Computed values

According to GGA-PBEsol, an atomic S adsorbate on the (100)-oriented surface of Cu (#225) (S bound to 4 terrace Cu midway between steps, S–S spacing 7.6 Å parallel to the steps, which run along [011] between 11.4 Å terraces on non-reconstructed vicinal (9 -1 1)) has a height relative to the unrelaxed terrace of 1.35 Å and a shortest sulfur-copper distance of 2.25 Å.